DFT results

| Crystal | Space group | Functional | Result |
|---|---|---|---|
| CuSnF6 | P-1 | DFT (r2SCAN) | effective mass of electrons 16.00 m0 |
| HfZrPdCu | Amm2 | DFT (r2SCAN) | size of the Zr NMR quadrupolar coupling CQ 8.17 MHz; highest nuclear quadrupole resonance frequency of zirconium 2.32 MHz; Vzz(Pd) 9.96 ×10²¹ V/m²; η of the EFG at Pd 0.01; size of the Pd NMR quadrupolar coupling CQ 159 MHz; highest nuclear quadrupole resonance frequency of palladium 47.7 MHz |
| Co5Si | Cmmm | DFT (r2SCAN) | closest Co–Si contact distance 2.37 angstrom; Co–Co nearest-neighbor distance 2.38 angstrom |
| Er5Ni2In4 | Pbam | DFT (r2SCAN) | formation energy per atom -0.62 eV atom⁻¹ |
| K8ZnTl10 | P4/nnc | DFT (r2SCAN) | Tl 6p electron count per atom (filled states) 2.1; occupied Tl 6p band center relative to the valence band maximum -1.53 eV |
| Ba2SrPuO6 | P2_1/c | r2SCAN+U | volume per atom 17.2 Å³ per atom |
| LaLu3S6 | P21/m | DFT (r2SCAN) | K/μ 1.99; speed of sound (longitudinal) 4.60 km s⁻¹; shear sound velocity 2.53 km s⁻¹; average sound velocity 2.82 km s⁻¹; Debye characteristic temperature 295 K; lower limit of lattice thermal conductivity 0.67 W/m·K |
| Hg(AsF6)Cl | C2 | DFT (r2SCAN) | Cl 3p electron count per atom (filled states) 5.4; occupied Cl 3p band center relative to the valence band maximum -0.98 eV; F 2p electron count per atom (filled states) 5.6; occupied F 2p band center relative to the valence band maximum -2.86 eV |
| Ta4CuP | P4/mcc | DFT (r2SCAN) | formation energy per atom -0.38 eV atom⁻¹ |
| Cs2Sb2OF10 | P2/c | DFT (r2SCAN) | electron density-of-states effective mass 0.88 m0; CB effective density of states at 300 K 2.1e+19 cm⁻³; energy separation to the next conduction band 0.22 eV; density of states effective mass of holes 22 m0; effective valence band density of states (300 K) 2.6e+21 cm⁻³; energy offset between the first and second valence bands 0.00 eV |
| PbHg2TeO6 | R-3 | DFT (r2SCAN) | size of the O NMR quadrupolar coupling CQ 6.81 MHz; highest nuclear quadrupole resonance frequency of oxygen 1.86 MHz |
| BaAc2NpN5 | Immm | DFT (r2SCAN) | Vzz(Ba) 15.7 ×10²¹ V/m²; η of the EFG at Ba 0.17; size of the Ba NMR quadrupolar coupling CQ 89.4 MHz; highest nuclear quadrupole resonance frequency of barium 44.9 MHz; Vzz(Ac) -22.9 ×10²¹ V/m²; η of the EFG at Ac 0.97 |
| Sc2Ni4AlGe3 | P-4m2 | DFT (r2SCAN) | volume per atom 14.7 Å³ per atom |
| Na5Fe3F14 | P2_1/c | r2SCAN+U shifted to the HSE06 gap | nb(589 nm) 1.47; index of refraction along a at a wavelength of 589 nm 1.47; n(589 nm, E ⊥ ab) 1.48 |
| Y4CTe2Se | P2/m | DFT (r2SCAN) | ρλ product along the least favorable axis 50.5 ×10⁻¹⁶ Ω m² |
| KAgHfCl6 | P-31c | r2SCAN+rVV10 | occupied Cl 3p band center relative to the valence band maximum -2.58 eV |
| ZnCr2GeO6 | R3 | r2SCAN+U | Ge 4p electron count per atom (filled states) 0.9; occupied Ge 4p band center relative to the valence band maximum -5.43 eV; O 2p electron count per atom (filled states) 5.1; occupied O 2p band center relative to the valence band maximum -3.65 eV |
| TlCuTe | P-6m2 | r2SCAN+rVV10 | average Bader volume of Tl 30.8 Å³; average Bader volume of Cu 17.5 Å³; average Bader volume of Te 33.4 Å³ |
| AgSe2 | Pa-3 | DFT (r2SCAN) | ħω_p (intraband, unscreened) 4.00 eV; lowest volume plasmon energy Ep 1.70 eV; transparency bandwidth above the plasmon resonance 0.00 eV; absorptance averaged over the solar spectrum in the opaque limit 57 %; visible light transmittance of a 10 nm film 67 %; average interband contribution to Im(ε) in the 800–2500 nm range 8.4 |
| TiMoB3 | Cmcm | DFT (r2SCAN) | ρλ product along the least favorable axis 14.3 ×10⁻¹⁶ Ω m² |
| MnPd3Te8 | C2/m | r2SCAN+rVV10 | maximum integrated spin magnetization within an atomic sphere 3.72 μB |
| Mg2Sn9O13 | C2/m | hybrid DFT (HSE06) | calculated band gap in the presence of spin-orbit coupling 0.00 eV |
| CuCm3SnS7 | P6_3 | DFT (r2SCAN) | abs(ms) on Cm (SOC) 6.53 μB; net spin moment with SOC 6.84 μB per formula unit |
| CaCu2O4 | Pmna | DFT (r2SCAN) | Vzz(Ca) -1.45 ×10²¹ V/m²; η of the EFG at Ca 0.05; size of the Ca NMR quadrupolar coupling CQ 1.43 MHz; highest nuclear quadrupole resonance frequency of calcium 0.307 MHz; Vzz(Cu) -9.52 ×10²¹ V/m²; η of the EFG at Cu 0.02 |
| C7H2ClF3O2 | P21/c | r2SCAN+rVV10 | effective mass of electrons 2.30 m0 |
| LaAuZn3 | I4mm | DFT (r2SCAN) | real part of the dielectric function at 633 nm -7.9; Im(ε) at 633 nm 11 |
| C16H16BrNO | P2_1 | r2SCAN+rVV10 | size of the N NMR quadrupolar coupling CQ 3.22 MHz; highest nuclear quadrupole resonance frequency of nitrogen 2.74 MHz; Vzz(Br) 74.9 ×10²¹ V/m²; η of the EFG at Br 0.08; size of the Br NMR quadrupolar coupling CQ 559 MHz; highest nuclear quadrupole resonance frequency of bromine 280 MHz |
| Pd3Au2Al4 | C2/m | DFT (r2SCAN) | PDOS(EF) of palladium 4d orbitals per eV per atom of Pd 0.16; PDOS(EF) of gold 5d orbitals per eV per atom of Au 0.061; PDOS(EF) of aluminum 3p orbitals per eV per atom of Al 0.23 |
| Sc2CrNpO8 | Cmmm | DFT (r2SCAN) | volume per atom 11.8 Å³ per atom |
| Ag2CuGaF6 | P21/c | DFT (r2SCAN) | Ga 4p electron count per atom (filled states) 0.6; barycentre of the filled part of the Ga 4p band referenced to the Fermi energy -7.87 eV; F 2p electron count per atom (filled states) 5.6; barycentre of the filled part of the F 2p band referenced to the Fermi energy -6.58 eV |
| KGdCl4 | P-1 | r2SCAN+rVV10 | Vzz(K) -0.76 ×10²¹ V/m²; η of the EFG at K 0.78; size of the K NMR quadrupolar coupling CQ 1.11 MHz; highest nuclear quadrupole resonance frequency of potassium 0.611 MHz; Vzz(Gd) -9.81 ×10²¹ V/m²; η of the EFG at Gd 0.79 |
| HgCd4Cl8 | C2/m | r2SCAN+rVV10 | ΔE_hull 38 meV/atom; cohesive energy 2.56 eV atom⁻¹; calculated density 4.63 g cm⁻³; ΔEf with SOC -1.272 eV atom⁻¹ |